Calculated properties

We ran a mean-field microkinetic model on RPBE//rev-vdW-DF2 (worse than guessing on published processes) on thermal ALD of TiSi2 from Ti(N(CH3)2)4 with subsequent SiH3CH3 doses, on the (021) face (a < c < b) of C49-TiSi2 terminated by Si (doses: 10 Pa for 2 s then 100 Pa for 10 s, with 5 s purges) (remark: this model missed its lab check; the model has no sink for the precursor's carbon, so any that stays limits growth; saturation is unsure, as dense layers rebuild the surface; no growth of TiSi2, with solid SiC favoured; that may be false, as this functional puts deposition too far uphill; not yet steady) and found that its net Si deposition per ALD cycle at 400 °C is 0.022 atoms/nm² and its net Ti deposition per ALD cycle at 400 °C is 0.00 atoms/nm².